Compound; Space group; Theory; Remark; Result
Mg4Pt7Si6; Im-3m; DFT (r2SCAN); metallic, and in good metals electrons carry most of the heat; "Pugh's ductility index (B/G) 1.85; longitudinal elastic wave velocity (v_l) 5.16 km/s; transverse elastic wave velocity v_t 2.89 km/s; average sound velocity 3.22 km/s; Debye temperature (Θ_D) 386 K; minimum lattice contribution to the thermal conductivity 0.99 W/mK"
BaGa2Se4; I422; r2SCAN+rVV10; -; "conduction-band effective mass parallel to the ab plane 0.38 m_e; m_e*[001] 0.34 m_e"
magnesium orthosilicate; Fd-3m; DFT (r2SCAN); -; "electron effective mass for density of states calculations 0.40 m_e; effective DOS N_c (T = 300 K) 6.5e+18 cm^-3; gap to the next-higher conduction band 1.89 eV; hole mass 4.2 m_e; effective hole mass for density of states calculations 23 m_e; effective DOS N_v (T = 300 K) 2.7e+21 cm^-3"
La3Pd2Ru; P4/mmm; DFT (r2SCAN); -; "unscreened plasma frequency 3.78 eV; root-mean-square Fermi velocity 5.11 ×10⁵ m/s; bulk resistivity × electron mean free path 18.9 ×10⁻¹⁶ Ω m²; ħω_p,min 3.56 eV; largest principal plasma frequency 4.20 eV; ρλ product along the best axis 17.4 ×10⁻¹⁶ Ω m²"
AgNbPt6; P4/mmm; DFT (r2SCAN); -; "interband imaginary permittivity ε″ at 0.5 eV 30; interband imaginary permittivity ε″ at 0.75 eV 40; interband imaginary permittivity ε″ at 1 eV 54; interband imaginary permittivity ε″ at 1.25 eV 46; interband imaginary permittivity ε″ at 1.5 eV 39; interband imaginary permittivity ε″ at 2 eV 49"
CP2Te3Y6; C2/m; DFT (r2SCAN); -; C46 16.2 GPa
Pd2RhY3; Cmmm; DFT (r2SCAN); -; "mean atoms-in-molecules (AIM) basin volume for Y 15.2 Å^3; mean atoms-in-molecules (AIM) basin volume for Rh 26.9 Å^3; mean atoms-in-molecules (AIM) basin volume for Pd 26.5 Å^3"
MoPtRh; Imm2; DFT (r2SCAN); -; "C11 553 GPa; C12 216 GPa; C13 113 GPa; C22 446 GPa; C23 242 GPa; C33 493 GPa"
C3H18N3Na3O9S3; R-3; hybrid DFT (HSE06); -; "theoretical minimum vertical gap between the valence and conduction bands 4.24 eV; theoretical SOC-corrected band gap 4.20 eV"
F8Li2NaPd; P2/m; DFT (r2SCAN); -; average electron effective mass 10.00 m_e
InMg2Pd4Sn; R-3m; DFT (r2SCAN); -; "interband imaginary permittivity ε″ at 0.5 eV 55; interband imaginary permittivity ε″ at 0.75 eV 14; interband imaginary permittivity ε″ at 1 eV 5.0; interband imaginary permittivity ε″ at 1.25 eV 2.3; interband imaginary permittivity ε″ at 1.5 eV 1.4; interband imaginary permittivity ε″ at 2 eV 2.3"
AuCsN12; C2/c; DFT (r2SCAN); -; theoretical min. direct gap (incl. SOC) 1.85 eV
Al2BaGe2; I4/mmm; DFT (r2SCAN); -; "C11 95.9 GPa; C12 36.0 GPa; C13 38.2 GPa; C33 57.6 GPa; C44 22.4 GPa; C66 33.3 GPa"
NaSnF5; C2/c; DFT (r2SCAN); -; "principal EFG component V_zz at the Na site -1.09 ×10²¹ V/m²; asymmetry parameter of the electric field gradient at Na 0.55; Na NQCC (absolute value) 2.74 MHz; highest-frequency Na NQR line 1.44 MHz; principal EFG component V_zz at the Sn site 20.6 ×10²¹ V/m²; asymmetry parameter of the electric field gradient at Sn 0.14"
YbCo3; R-3m; DFT (r2SCAN); -; "mean atoms-in-molecules (AIM) basin volume for Yb 14.6 Å^3; mean atoms-in-molecules (AIM) basin volume for Co 14.2 Å^3"
B6CaV2; Immm; DFT (r2SCAN); -; "mean atoms-in-molecules (AIM) basin volume for Ca 12.2 Å^3; mean atoms-in-molecules (AIM) basin volume for V 8.6 Å^3; mean atoms-in-molecules (AIM) basin volume for B 9.6 Å^3"
NbS6Se2V3; Pmm2; r2SCAN+rVV10; -; "Nb atomic magnetic moment μ(Nb) -0.35 Bohr magnetons; Se atomic magnetic moment μ(Se) -0.09 Bohr magnetons"
GeO3Sn; P2_1/c; r2SCAN + SOC; -; "VB spin splitting 0.00 meV; valence-band spin-splitting coefficient α 0.00 eV Å; conduction-band spin splitting 0.00 meV; conduction-band spin-splitting coefficient α 0.00 eV Å"
K5Pb24; I-43m; DFT (r2SCAN); -; bulk modulus B 32 GPa
Al15Ca2Mg2; R-3m; DFT (r2SCAN); -; "unscreened free-electron (Drude) plasma energy 5.47 eV; smallest principal Drude plasma energy ħω_p 5.17 eV; ħω of the lowest plasmon 14.09 eV; localized surface plasmon resonance quality factor −ε_1/ε_2 at 633 nm 0.93; solar absorptance at zero transmittance 19 %; visible transmittance T_vis at a film thickness of 10 nm 11 %"
Cr2O8PaSr; I-4m2; r2SCAN+U; -; theoretical band-gap energy 0.40 eV
Ni2P3Pd4; Amm2; DFT (r2SCAN); -; volume per atom 13.2 Å³ per atom
Y2PtGe; P21/m; DFT (r2SCAN); -; "color coordinate L* 77; colour parameter a* -3; yellowness (b*) 10; CIELAB chroma C* 11"
Se3TeTl2; C2/c; r2SCAN+rVV10; -; "mean atoms-in-molecules (AIM) basin volume for Tl 29.6 Å^3; mean atoms-in-molecules (AIM) basin volume for Te 25.2 Å^3; mean atoms-in-molecules (AIM) basin volume for Se 30.9 Å^3"
BaGa3Mg; I-4m2; DFT (r2SCAN); -; "unscreened plasma frequency 4.05 eV; root-mean-square Fermi velocity 6.32 ×10⁵ m/s; bulk resistivity × electron mean free path 20.4 ×10⁻¹⁶ Ω m²; ħω_p,min 3.23 eV; largest principal plasma frequency 4.41 eV; ρλ product along the best axis 18.3 ×10⁻¹⁶ Ω m²"
skutterudite rhodium triphosphide; -; DFT (r2SCAN); -; bulk modulus B 162 GPa
Cu2HfIn; P6_3/mmc; DFT (r2SCAN); -; ΔH_f -0.21 eV/atom
NiUZn; P-62m; DFT (r2SCAN); -; volume per atom 16.9 Å³ per atom
CoLa4Pd; C2/c; DFT (r2SCAN); -; "volume magnetization μ_0M 0.040 T; spin polarization ratio at the Fermi level 2 %"
MgTiNiPt; F-43m; DFT (r2SCAN); -; net spin moment 0.00 μB/atom
Cd2Dy; P6/mmm; DFT (r2SCAN); -; "volume-normalised absorption cross-section of a small spherical particle in water over 400–700 nm 21 μm²/μm³; volume-normalised absorption cross-section of a small spherical particle in water over 700–1350 nm 6.7 μm²/μm³"
RbS2SeSn; P-1; r2SCAN+rVV10 shifted to the HSE06 gap; -; "refractive index at 589 nm for light polarized at 4° to b 2.33; refractive index at 589 nm in a direction 22° from the a axis 2.55; refractive index at 589 nm at 46° to the c axis 2.65"